* cassiterite (SnO₂), Sc substituting for Sn, charge +1, spin 1, about C2v symmetry, nucleus: Sn with 6 O at 2.04 to 2.09 Å, 4.81 Å from the atom with the most spin, mean of 4 alike: DFT-HSE06 (remark: the isotropic part lacks core polarization) isotropic component of the tin-119 hyperfine tensor 8.16 MHz, axial component b of the tin-119 hyperfine tensor (A∥ = A_iso + 2b) -0.40 MHz